DFT results

Ga1.5Al0.5Se3 (Cc), disordered solid solution | hybrid DFT (HSE06) | calculated band gap with spin-orbit coupling 2.26 eV | calculated gap bowing 0.32 eV